Calculated properties

(100)-oriented B4Co2Mo surface (space group Immm), 6.0 Å film | DFT (PBE) | workfunction: 5.15 eV
Cd3Pd, (111)-oriented slab, about 7 Å thick, with Hg for the outermost Cd | WC | workfunction: 4.53 eV